Computed values

Q: What does r2SCAN+rVV10 give for C$_4$H$_6$CuO$_5$ (space group Pmn2$_1$, orthorhombic) (remark: without LO-TO splitting)?
A: The highest Γ-point phonon frequency is 3595 cm-1.

Q: What does r2SCAN give for TaIrSi (space group F$\bar{4}$3m, cubic) (remark: without LO-TO splitting)?
A: The highest Γ-point phonon frequency is 286 cm-1.

Task: estimate the r2SCAN+rVV10 result for CaBiS$_2$F (space group P4/nmm, tetragonal) (remark: without LO-TO splitting).
Answer: highest Γ-point phonon frequency 397 cm-1

Q: What does r2SCAN+rVV10 give for S$_4$I$_2$O$_{15}$ (space group P1, triclinic) (remark: without LO-TO splitting)?
A: The highest Γ-point phonon frequency is 1433 cm-1.